Formula; System; Theory; Remark; Result
the reaction BH3* + I* → BH2* + HI* on Mo(110) precovered with 6.2 I per nm²; 1.12 nm² cell; RPBE//rev-vdW-DF2; not checked against measurements; ΔE_rxn (species adsorbed separately) 1.69 eV
dried amorphous SiO2, with strained, exposed Si and 1.4 free OH per nm²; reaction O-H* + SiH3(NiPr2) → O-SiH3* + HNiPr2 (first ligand exchange), 1.45 nm² cell; HSE06-D3(BJ)//r2SCAN+rVV10 with a ωB97M-V cluster correction; "not checked against measurements; one patch of a glass that a learned potential made"; "energy of the separated products relative to the separated reactants -0.87 eV; E(adsorbed products before desorption) − E(separated reactants) -1.58 eV; ΔE_des (gaseous product) 0.72 eV"